Computed values

We ran r2SCAN on Mn substituting for Cu at the coincidence interface of Al-terminated θ-CuAl2(001) with Ta-terminated WC-type TaN(0001) (one solute atom per 1.08 nm², matched at 3:15 surface cells, rotated by 15°, TaN strained by 0.1% and -3.7%) (remark: not checked against measurements; an idealized interface, with no sites tried inside the TaN; may depend strongly on the coverage; the host has moments that may be an artifact; the conductor would break within itself first; the fracture surfaces are metastable) and found that its E_seg,FS (substitutional site in bulk CuAl2, solute on the CuAl2 fracture surface, negative if favourable) is -0.66 eV. When Mn substituting for Al at the coincidence interface of Al-terminated θ-CuAl2(001) with Ti(0001) (one solute atom per 1.08 nm², matched at 3:15 surface cells, rotated by 15°, Ti strained by 0.1% and -3.6%) is calculated with r2SCAN (remark: not checked against measurements; an idealized interface, with no sites tried inside the Ti; the partner has distorted; the host has moments that may be an artifact; the interface was relaxed in a higher electronic state; the conductor would break within itself first; the fracture surfaces are metastable), the E_seg,FS (substitutional site in bulk CuAl2, solute on the CuAl2 fracture surface, negative if favourable) is -0.04 eV.